At the r²SCAN with semicore states level, a Ga atom (bonded to 4 O at 1.80 to 1.96 Å) in low-density non-crystalline InGaZnO₄ (mass density 5.53 g/cm³) (defect-free, quenched sample 3) (remark: such values missed their lab check; a learned potential made the glass) shows a quadrupole coupling C_Q of ⁷¹Ga of 19.5 MHz.
According to PBE0-D3(BJ)//ωB97X-D3(BJ), gaseous BOF (name: fluorooxoboron) (remark: not checked against measurements; the ion is at best metastable) has an adiabatic electron affinity of 0.03 eV and an anion vertical detachment energy of 1.29 eV.
At the r²SCAN+rVV10//rev-vdW-DF2 level, the reaction Ni(EtCp)* → Ni* + (EtCp)* on Al/Ni-terminated NiAl(110) (remark: the same calculation in rev-vdW-DF2 missed its lab check) shows an activation barrier from the adsorbed reactant of 1.96 eV.
At the r2SCAN level, a Zn atom (bonded to 5 O; 3.20 Å from the defect) at interstitial H (charge -1; as H on metal; nearest metals Zn at 1.7 Å, Zn at 1.7 Å, In at 2.5 Å, Ga at 3.0 Å and Zn at 3.2 Å) in amorphous 2:1:1 indium-gallium-zinc oxide (remark: not checked against measurements; a learned potential made the glass; usually not the lowest form at this charge; without the cell's charged background, about 0.2 eV higher per unit of positive charge; with the core hole its sign may differ) shows an initial-state Zn 1s binding-energy shift (relative to its element's mean in the defect-free film) of -0.21 eV and an initial-state Zn 1s binding-energy shift (relative to the same atom without the defect) of 0.07 eV.
At the PBEsol ΔSCF on r²SCAN+rVV10 geometries level, a surface O atom (bonded to H and Si, and to B of the adsorbate; donating an H bond to O; 0.1 Å below the adsorbate-free surface's top heavy atom) beside intact adsorbed BH3 on amorphous SiO₂ with 4.1 OH groups/nm² (coverage 0.69 per nm²) (remark: its lab check passed, but had no case like this; one small patch, and a learned potential made the glass; the surface is metastable, as it has a lower form; at best metastable, as a reacted form is lower) shows a core-level O 1s binding energy (from the vacuum level of the adsorbate-free surface, calibrated to one measured line) of 539.14 eV and a core-level O 1s binding-energy shift (relative to the substrate's own line) of 0.98 eV.
At the transition-state theory on optB88-vdW//r²SCAN+rVV10 level, pentakis(dimethylamido)tantalum adsorbed on a full inhibitor layer of (dimethylamino)trimethylsilane (bound by SiMe3(NMe2) → SiC5H14N* + ½ H2; 2.0 per nm²), less one molecule per cell, on bare W(110) (1.48 nm² cell, gas at 10 Pa) (remark: not checked against measurements; its electronic state is in doubt; with estimated vibrations) shows a log10 of the equilibrium fractional coverage by the intact molecule, ignoring reactions (250 °C) of -2.3.
According to ωB97X-D3(BJ), gaseous Ru(PF3)3⁺ (doublet, cation of: tris(trifluorophosphine)ruthenium) has a Hirshfeld charge on the Ru atom of 0.28 e, a least positive Hirshfeld charge on one trifluorophosphine ligand of 0.22 e, a most positive Hirshfeld charge on one trifluorophosphine ligand of 0.25 e, a Hirshfeld spin population on the Ru atom of 0.96 and a Hirshfeld spin population on each trifluorophosphine ligand of 0.01.
At the r²SCAN+rVV10 with HSE06 band edges level, substitutional Si on the Se site in 2H-tungsten(IV) selenide (remark: such peaks were too low in GaN) shows an emission peak if radiative (electron capture at charge 0) of 0.72 eV.
According to PBEsol ΔSCF on r²SCAN+rVV10 geometries, an N atom (in C8H24N4Ta; bonded to 2 C and Ta; one of 3 alike) of reacted Ta(NMe2)5 (split into C8H24N4Ta (on Mo and O) and C2H6N (on Mo)) on Mo(110) slab with a p(2×1) array of O adatoms in threefold-coordinated hollows (½ monolayer) (coverage 0.89 per nm²) (remark: not checked against measurements; other products may be lower; the hole is probably overscreened in this small cell) has a core-level N 1s binding-energy shift (relative to N bonded to 2 C and Ta in gaseous Ta(NMe2)5, the mean over its unlike such atoms, after adding the adsorbate-free surface's work function) of 0.70 eV.
According to B3LYP-D4/C-PCM, the third transition state in the aqueous cleavage of the Si-N bond of Si(OH)2-NH in the ring Si(OH)2NH(SiH2NH)3 (a cluster model of silicon nitride) by water (helped by H3PO4) (3 further explicit waters, etchant at 1 mol/L, associative path; at this point: Si-N breaks) has a Si-N distance (bond to the leaving group) of 2.473 Å and a magnitude of the imaginary frequency of 160 cm-1.
At the PBEsol on rescaled r²SCAN geometries level, dipalladium silicide (Pd₂Si) (space group P6̄2m) (remark: not checked against measurements) shows a bulk ballistic conductance per area at 300 K (along [0001]) of 0.478 ×10¹⁵ S/m².
At the HSE06 level, substitutional Mg on the In site in bixbyite diindium trioxide (space group Ia3̄) (charge +1, spin 1, on the In site with 6 O at a mean 2.19 Å, about C1 symmetry, nucleus: O with 1 Mg at 2.08 Å and 3 In at 2.19 to 2.32 Å, 3.39 Å from the atom with the most spin) (remark: a lower, rearranged state exists) shows a principal ¹⁷O hyperfine value (smallest in size) of 0.37 MHz, a principal ¹⁷O hyperfine value (middle in size) of 0.60 MHz, a principal ¹⁷O hyperfine value (largest in size) of -55.5 MHz and a core-polarization part of the isotropic ¹⁷O hyperfine coupling of 16.3 MHz.
According to optB88-vdW//rev-vdW-DF2, CH₂N adsorbed on the Si-terminated HfSi(210) surface (b < c < a) (remark: the same calculation in rev-vdW-DF2 missed its lab check) has a formation energy (against CH4(g), NH3(g) and H2(g)) of 0.47 eV.
According to PBE0-D3(BJ)//ωB97X-D3(BJ), the gas-phase dissociative ionization e⁻ + PH2(NEt2) → PH2⁺ + NEt2 + 2 e⁻ (remark: not checked against measurements) has a thermochemical threshold energy at 0 K of 12.60 eV.
According to RPBE//rev-vdW-DF2, atomic Si adsorbed on Si-terminated hexagonal MoSi2(10-11) (remark: the same calculation in rev-vdW-DF2 missed its lab check) has a formation energy (against SiH4(g) and H2(g)) of -0.40 eV.
According to ωB97M-V//ωB97X-D3(BJ), the gas-phase dissociative electron attachment e⁻ + Nb(vinyl)F4 → Nb(vinyl)F3 + F⁻ (remark: not checked against measurements) has a thermochemical threshold energy at 0 K of 1.93 eV.